First-principles data

HSE06-D3(BJ)//r2SCAN+rVV10 predicts that a neutral Te atom on As's site in clean GaAs(111)A-2×2 (1.66 nm² cell) (remark: r2SCAN+rVV10 missed its lab check; may include the trapping of the dopant's carrier) has a segregation energy from the sixth atomic layer to the second atomic layer (a fourfold site) (negative if favourable) of -0.29 eV, a segregation energy from the sixth atomic layer to the second atomic layer (a threefold site) (negative if favourable) of -0.47 eV and a segregation energy from the sixth atomic layer to the fourth atomic layer (negative if favourable) of -0.20 eV.
RPBE//r2SCAN+rVV10 gives a neutral Si atom on As's site in (2×2) reconstruction of clean GaAs(111)A (1.66 nm² slab cell) (remark: r2SCAN+rVV10 missed its lab check; a carrier lies partly on the slab's underside) a segregation energy from the sixth atomic layer to the second atomic layer (a fourfold site) (negative if favourable) of -0.01 eV, a segregation energy from the sixth atomic layer to the second atomic layer (a threefold site) (negative if favourable) of 0.23 eV and a segregation energy from the sixth atomic layer to the fourth atomic layer (negative if favourable) of -0.04 eV.